Simulation summary

We ran LAK on r2SCAN geometries on a Ga atom (bonded to 4 O; 3.78 Å from the defect) at an O vacancy holding one H (charge -1; as H on metal; the missing O was bonded to 1 In and 2 Ga; nearest metals Ga at 1.6 Å, In at 1.7 Å, Ga at 2.2 Å, Ga at 3.3 Å and In at 3.4 Å) in amorphous In-Ga oxide (In:Ga = 1:5) (remark: such values missed their lab check; a learned potential made the glass; metals trap two of the electrons, and in HSE06 such forms are almost never as stable as charge +1; includes a lasting rearrangement of the glass) and found that its quadrupole coupling C_Q of ⁷¹Ga is -20.0 MHz.
When a Ga atom (with a share of the trapped electrons; neighbours O at 1.89, 1.91 and 2.04 Å; nearest metal In at 2.59 Å; 2.1 Å from the defect) at an O vacancy (charge 0; the missing O was bonded to 3 In and 1 Ga; nearest metals In at 1.7 Å, Ga at 2.1 Å, In at 2.3 Å, In at 2.4 Å and Ga at 3.0 Å) in amorphous In-Ga mixed oxide with a molar In-to-Ga ratio of 1:2 is calculated with LAK on r2SCAN geometries (remark: such values missed their lab check; a learned potential made the glass; the sign means little, as η is near 1), the quadrupole coupling C_Q of ⁷¹Ga is -24.7 MHz and the field-gradient asymmetry η is 0.88.
We ran r2SCAN with semicore states on a Ga atom (bonded to 4 O at 1.84 to 1.91 Å) in amorphous In-Ga-Zn oxide (In:Ga:Zn = 3:2:1) (defect-free, quenched sample 6) (remark: such values missed their lab check; a learned potential made the glass) and found that its quadrupole coupling C_Q of ⁷¹Ga is 20.4 MHz.
We ran LAK on r2SCAN geometries on a Ga atom (bonded to 4 O; 3.43 Å from the defect) at an O vacancy (charge 0; the missing O was bonded to 3 Ga; nearest metals Ga at 1.5 Å, Ga at 1.6 Å, Ga at 2.4 Å, In at 3.4 Å and Ga at 3.4 Å) in amorphous In-Ga mixed oxide with a molar In-to-Ga ratio of 1:1 (remark: such values missed their lab check; a learned potential made the glass) and found that its quadrupole coupling C_Q of ⁷¹Ga is 14.8 MHz.